Calculated properties

| Compound | Space group | Functional | Result | lab value |
|---|---|---|---|---|
| tetragonal CoGa2 | P4/mmm, No. 123 | r²SCAN | ρ 7.52 g/cm3; cohesive energy 3.67 eV per atom; density of states at the Fermi energy 0.517 per eV per atom | - |
| half-Heusler titanium nickel stannide | F-43m, No. 216 | r²SCAN | calculated band gap 0.5 eV | - |
| trigonal Na3Al5P6 | P31m, No. 157 | HSE06 | calculated band gap 2.2 eV | - |
| AgSbTe2 | Fd-3m | r²SCAN | E_f -0.1 eV per atom | AgSbTe2 (Fm-3m): formation enthalpy = -44.5 kJ/mol (298 K, EMF) |